First-principles data

1. Ti2NiRu (space group P4/mmm): r2SCAN mean imaginary dielectric constant ε₂ due to interband transitions at wavelengths of 800 to 2500 nm 35